First-principles data

monoclinic Ba2Be2P3 (space group C2/m) was studied in r²SCAN+rVV10, where its energy of formation equals -0.89 eV per atom.
Within r2SCAN, a (11-1)-oriented monoclinic K4(CO3)2·3H2O surface (space group C2/c) is found to have a surface energy of 0.37 J/m².